Formula	Symmetry	System	Functional	Remark	Result
ferroelectric orthorhombic HfO2	-	substitutional lutetium impurity at the hafnium site (LuHf), μ_tot(q = 0) = 1 μB, μ_tot(q = -1) = 0 μB	DD-r2SCAN	the same atoms are lower as another defect; such values missed their lab check	photon energy of vertical emission on electron capture at charge 0, if radiative 4.56 eV; vertical photoionisation energy for hole release from charge state 0 2.31 eV
dissociation of adsorbed CCHO into adsorbed CCO and H on Mo(321)	-	-	harmonic transition-state theory on rev-vdW-DF2	this method missed its lab check on barriers	log₁₀ of the forward rate constant kf (s⁻¹) at 200 °C 5.9; log₁₀ of the forward rate constant kf (s⁻¹) at 300 °C 7.2; log₁₀ of the forward rate constant kf (s⁻¹) at 400 °C 8.1; log10 of the reverse reaction rate per site in s⁻¹ at unit coverages and 300 °C 5.2
InPd2Y2	P4/mbm	after r2SCAN structural relaxation	LAK + Boltzmann transport with a constant relaxation time	the same calculation in r2SCAN missed its lab check on Hall coefficients for a constant mean free path; a component's sign depends on the scattering that is assumed	normal Hall coefficient at 295 K (low field along a, negative for n-type conduction) -0.105 ×10⁻¹⁰ m³/C; ordinary weak-field Hall coefficient at 295 K with the field along the c axis (negative for electron-like carriers) -8.32 ×10⁻¹⁰ m³/C; ordinary RH at 295 K (low-field limit, directional average, negative if electron-like) -2.84 ×10⁻¹⁰ m³/C
amorphous TiO2 with 4.1 OH per 100 Å² of surface	-	reaction O-[C5H13O2Si]* + MoO2Cl2 → O-MoOCl2(O[C5H13O2Si])* at a full inhibitor layer of trimethoxy(propyl)silane (bound by Si(nPr)(OMe)3 + H* → SiC5H13O2* + CH4O; 2.0 per nm²), 1.46 nm² supercell, gas pressure 10 Pa	transition-state theory on rev-vdW-DF2//r2SCAN+rVV10	not checked against measurements; an unconfirmed saddle; one patch of a glass that a learned potential made; the product can fall back, so it assumes a further step that takes 1 s; with estimated vibrations	common logarithm of the net per-site reaction rate in s⁻¹ at 250 °C, competition from other reactions ignored -10.0; common logarithm of the net per-site reaction rate in s⁻¹ at 400 °C, competition from other reactions ignored -10.9; common logarithm of the net per-site reaction rate in s⁻¹ at 550 °C, competition from other reactions ignored -11.4
cubic BAs	F-43m	substitutional cobalt impurity at the boron site (CoB), within the relaxation time approximation at 300 K, 1 × 10^20 defects per cm^3, each with charge -1 and 3 unpaired electrons, no scattering by free carriers	PBEsol (partly with r2SCAN force constants) + T-matrix and Boltzmann transport	the same calculation in r2SCAN missed its lab check on dopants that give free carriers; leaves out scattering by the defect's spin or reorientation; from a small supercell, whose images affect the defect strongly	upper cutoff frequency for 50% of the cumulative phonon thermal conductivity 3.7 THz; MFP below which phonons contribute 50% of the lattice thermal conductivity 230 nm
OH-terminated α-cristobalite SiO2(101) bearing 4.9 single Si–OH groups per square nanometer	-	Al atom (bonded to 4 C) of intact adsorbed Al2Me6, coverage 0.61 × 10¹⁴ cm⁻²	HSE06 ΔSCF on r2SCAN+rVV10 geometries	its lab check passed, but had no case like this; partly dissociated, with a bond stretched by over 18%; its calibration, in a metal, may not carry over	Al 2p3/2 XPS binding energy referred to the vacuum level of the surface before adsorption and calibrated to a single measured peak 78.08 eV
(201) twin interface in MnP-type NiSi	-	-	r2SCAN + Landauer transport	this method missed its lab check on pure metals' clean boundaries	resistance–area product (RA) 1.23 fΩ m²; mean electron reflection probability 44.4 %; area-normalized Landauer conductance 0.3612 ×10¹⁵ S/m²
gas-phase dissociative electron attachment e⁻ + Ru(allyl)2(CO) → Ru(allyl)(CO) + allyl⁻	-	-	B2GP-PLYP-D3(BJ)//ωB97X-D3(BJ)	not checked against measurements	0 K thermochemical threshold energy 2.65 eV
dissociation of adsorbed CH3N(CH2)CH3 into adsorbed CH3N(CH)CH3 and H on W(110)	-	-	harmonic transition-state theory on r2SCAN+rVV10//rev-vdW-DF2	the same calculation in rev-vdW-DF2 missed its lab check on barriers	log₁₀ of the forward rate constant kf (s⁻¹) at 200 °C 9.0; log₁₀ of the forward rate constant kf (s⁻¹) at 300 °C 9.7; log₁₀ of the forward rate constant kf (s⁻¹) at 400 °C 10.2; log10 of the reverse reaction rate per site in s⁻¹ at unit coverages and 300 °C 3.5
InMe3 adsorbed on Si0.5Ge0.5(100)-(2×1), with one H on each dimer atom	-	coverage 0.82 per nm², reacted: split into InCH3 (on Ge) and 2 × CH3 (on Si), 2 In-C bonds opened	ωB97M-V//r2SCAN+rVV10	not checked against measurements; one random arrangement of the alloy; other products may be lower	energy of reactive adsorption from the gas phase, negative for exothermic adsorption -0.95 eV
surface dissociation step AlF3* + * → AlF2* + F* on Al/Ni-terminated NiAl(110)	-	-	rev-vdW-DF2	this method missed its lab check; no saddle was found on the path; the top lies below the separated reactants or products	maximum energy along the proposed reaction path, relative to the adsorbed reactant 0.69 eV; apparent activation energy along the proposed path, relative to the reactant in the gas phase -1.21 eV
reaction Al(C2H5)2(dmap)* → Al(C2H5)2* + dmap* on Al-terminated θ-CuAl2(001)	-	dmap: 1-dimethylamino-2-propoxide	rev-vdW-DF2	the barrier may be too low, as DFT didn't follow the whole path; the barrier may be far too high, as the path may not begin at the reactant's lowest pose; an earlier saddle may be higher	length of the breaking Al-N bond in the transition state 2.93 angstrom; TS imaginary mode frequency with a frozen slab (absolute value) 77 1/cm; zero-point vibrational energy correction to the forward reaction barrier -0.05 eV
2H-MoSe2	P63/mmc	substitutional antimony impurity at the molybdenum site (SbMo)	G0W0 from r2SCAN + r2SCAN+rVV10 relaxation energies	a charge may not be stable; not converged with the cell's size; not checked against measurements	(2-/1-) double acceptor level above the valence band 1.31 eV
adsorbed Cl atom on the bare (100) surface of copper	-	coverage of 0.99 × 10¹⁴ cm⁻²	r2SCAN+rVV10	-	deformation energy of the surface 0.07 eV; E_int between the deformed adsorbate and surface -3.93 eV; nonlocal correlation contribution to the adsorption energy (dispersion) -0.17 eV; zero-point energy change upon adsorption (ΔZPE) 0.02 eV; harmonic wavenumber of the highest-frequency adsorbate mode 236 1/cm
diffusion of the Al vacancy along the coincidence interface of Al-terminated θ-CuAl2(001) with Ti(0001)	-	3:15 interface supercell, azimuthal rotation 15°, misfit strain of 0.1% and -3.6% taken up by Ti	PBEsol	the same calculation in r2SCAN missed its lab check; an idealized interface; metastable, as the host can rebuild around the defect; not relaxed in its magnetic state; the interface was relaxed in a higher electronic state	migration barrier Em, [010] direction 1.20 eV; migration barrier Em, [-100] direction 1.20 eV; migration barrier along the easiest direction, referenced to bulk 0.67 eV; migration barrier in the easiest direction minus the bulk's, plus the segregation energy 0.19 eV
antipolar orthorhombic (Pbca) HfO2 doped with 9.38 cat.% Ca, charge-compensated by oxygen vacancies on 4.69% of the O sites	-	relaxed lattice parameters and positions (zero stress), one Hf29Ca3O61 SQS, no configurational averaging	LDA	not checked against measurements	shortest pseudocubic lattice parameter 5.004 angstrom; intermediate-length cell edge in the pseudocubic setting 5.063 angstrom; max(apc, bpc, cpc) 5.133 angstrom
the gas-phase dissociation OsBr → Os + Br	-	-	r2SCAN-D4//ωB97X-D3(BJ)	not checked against measurements; includes a large, rough spin-orbit shift	dissociation energy at 0 K 3.41 eV
Hf–O bond cleavage by F⁻ in the hafnium silicate cluster model HfF3-OSi(OH)3 in aqueous solution	-	extra explicit waters: 3, etchant: 1 M, path: new group binds to the metal first	ωB97M-V/C-PCM//B3LYP-D4	this method missed its lab check; the change with temperature is unreliable; rough, as its top isn't a saddle; the metal has fewer neighbors than in many solids, so may react far more easily than its film; the metal may hold too few waters; ωB97M-V's barriers on metals are below measured ones; forms with a further bridge, which can be much lower, were left out	log10 of the per-bond transition state theory rate in s⁻¹ at 80 °C in 1 M etchant 0.9
one Na atom on defect-free freestanding single-layer 1T-PtS2	-	-	rev-vdW-DF2 on r2SCAN+rVV10 geometries	not checked against measurements	energy barrier for passing through the monolayer from the landing site 4.61 eV
surface reaction CH3I(a) → CH3(a) + I(a) on the N termination of ε-TaN(10-11)	-	-	optB88-vdW//rev-vdW-DF2	not checked against measurements	reaction energy E_rxn, non-interacting separate adsorbates -2.20 eV
gas-phase EI fragmentation pathway Si(SiCl3)Cl2 + e⁻ → Si(SiCl3)Cl + Cl⁺ + 2e⁻	-	-	ωB97M-V//ωB97X-D3(BJ)	not checked against measurements	0 K thermochemical threshold energy 16.33 eV
non-crystalline Ga2O3	-	Ga atom (neighbours O at 1.80, 1.89, 1.90 and 1.91 Å; nearest metal Ga at 2.89 Å; 2.92 Å from the defect) at interstitial H (charge 0; as unbonded H; nearest metals Ga at 2.6 Å, Ga at 2.9 Å, Ga at 2.9 Å, Ga at 2.9 Å and Ga at 3.0 Å)	LAK on r2SCAN geometries	a learned potential made the glass; the structure isn't a minimum in HSE06; this form is never the stable one in HSE06	integrated s spin density within the atom's PAW sphere -0.001 electrons; p component of the local spin magnetization in the PAW sphere -0.002 electrons; d-orbital spin population in the atom's PAW sphere 0.000 electrons
gaseous WOCl2	-	-	ωB97X-D3(BJ)	-	net dipole moment 0.63 D
the gas-phase dissociative electron attachment e⁻ + SbCl2(NMe2) → SbCl(NMe2)⁻ + Cl	-	-	ωB97M-V//ωB97X-D3(BJ)	not checked against measurements	0 K thermochemical threshold energy 1.92 eV
free pair of neutral chromium and iron atoms	-	zero of energy at infinitely separated atoms, lowest electronic state obtained	scalar-relativistic ωB97M-V	not checked against measurements	interaction energy at a separation of 1.8 Å 1.085 eV; interaction energy at a separation of 2 Å 0.085 eV
gaseous Ni(MeCp)2⁺	-	doublet, cation of: bis(methylcyclopentadienyl)nickel	ωB97X-D3(BJ)	-	energy of zero-point vibrations 6.144 eV
Ru	P63/mmc	substitutional Ge solute on the Ru site at the core of a basal-slip ⟨a⟩ edge dislocation, Burgers vector b = 1/3⟨11-20⟩, dislocation line ∥ ⟨1-100⟩, glide plane (0001), defect spacing along the line 9.3 Å	PBEsol	-	shortest bond length of Ge at the dislocation core 2.44 angstrom; net charge of Ge at the dislocation core from Löwdin population analysis -0.40 e; core-centre distance of the minimum-energy site 1.9 angstrom; excess Voronoi cell volume at its preferred segregation site in the solute-free core 8.9 %
Al at an Ru site in a-Ru50Zr50	-	arithmetic mean over sites	r²SCAN	a learned potential made the glass	Bader effective charge of Al, positive for electron loss 0.70 e; Bader region volume of the Al atom 12.8 Å3; magnetic moment of Al 0.0 Bohr magnetons; first-neighbour distance of the Al atom 2.58 angstrom
V_O–H complex with a single H in low-density a-InGaZnO4 (density 5.24 g/cm³)	-	q = -1, H–Ga = 1.55 Å, nearest O at 2.72 Å from H	r²SCAN	a learned potential made the glass; this method's wavenumbers just missed their lab check	frequency of the highest harmonic H mode 1965 1/cm; QTAIM charge of H -0.41 e
amorphous In-Ga-Zn-O (In:Ga:Zn = 3:1:1)	-	O atom (bonded to 4 In; 2.72 Å from the defect) at an O vacancy holding one H (charge +1; as H on metal; the missing O was bonded to 2 In, 1 Ga and 1 Zn; nearest metals Ga at 1.9 Å, In at 2.4 Å, In at 2.5 Å, Zn at 2.6 Å and In at 3.4 Å)	r²SCAN	such values missed their lab check; a learned potential made the glass	¹⁷O QCC (C_Q) 5.81 MHz; asymmetry parameter of the nuclear quadrupole interaction 0.13
HF-mediated Si–N bond breaking with H3O⁺ participation in the SiF3-NHSiH3 cluster model of SiN_x in aqueous media	-	associative route in 1 M pre-associated etchant with 3 extra explicit solvent waters	ωB97M-V/SMD//B3LYP-D4	this method missed its lab check; the change with temperature is unreliable; rough, as its top isn't a saddle; ωB97M-V's Si-N barriers are far below those from measured etch rates	Gibbs free energy of activation ΔG‡ at 80 °C for the greatest climb from the reactants or any previously reached minimum (whether or not on the path) 52.2 kJ mol⁻¹; lg(k/s⁻¹) per bond from Eyring theory at 80 °C and c(preassociated etchant) = 1 mol/L 5.1
cuprite (Cu2O)	-	substitutional aluminum impurity at the copper site (AlCu), Δμi = 0 for all elements, relative to the elemental phases	HSE06	not checked against measurements	defect formation energy at mid-gap -0.48 eV; q minimizing the formation energy E_f(q) at EF = Eg/2 above the VBM 1 e; ΔEf(q = +2) with the Fermi energy at the VBM -1.73 eV; ΔEf(q = +1) with the Fermi energy at the VBM -1.50 eV; ΔEf(q = 0) with the Fermi energy at the VBM -0.33 eV